First-principles data

Compound; Symmetry; Case; Theory; Result
Bi₂Ag; No. 14; on the lattice of AgSb2; DFT-PBE; DOS within ~0.4 eV of E_F 0.416 states/eV per atom
W₂MgCaS₈; No. 82; -; DFT-PBEsol; directional harmonic mean hole mass ⟨1/m_h*⟩⁻¹ 0.961 m_0